DFT results

Task: estimate the RPBE//rev-vdW-DF2 result for CH₂OH* dissociation into CH₂* and OH* on Ir(211) (remark: not checked against measurements).
Answer: energy of reaction with all species adsorbed separately -0.87 eV

Task: estimate the HSE06-D3(BJ)//r2SCAN+rVV10 result for tetrakis(dimethylamido)hafnium adsorbed on a full inhibitor layer of bis(dimethylamino)dimethylsilane (bound by SiMe2(NMe2)2 + H* → SiC4H12N* + C2H7N; 2.3 per nm²) on monoclinic ZrO₂(1̄11), hydroxylated (4.5 bridging OH per nm²) (1.33 nm² cell) (remark: not checked against measurements; the reference layer relaxed to a lower form).
Answer: molecular ΔE_ads (negative for binding) -0.64 eV